Simulation summary

trigonal Li₄Na₂O₆U (P3̄m1) by MN12-SX => calculated smallest direct gap 3.828 eV
cubic AgCu₄U (F4̄3m) by LDA+U (remark: not the ground state) => density of states within about 0.2 eV of the Fermi level 2.266 states/eV per atom, spin polarisation near the Fermi level 85.72 %, largest spin moment on one atom 1.349 μB
YScTl2Te4 (P2/m) by r2SCAN => volume 33.5 Å³/atom
monoclinic AuCuSnTe₃ (P2₁/m) by HSE06 => calculated band gap 0.00 eV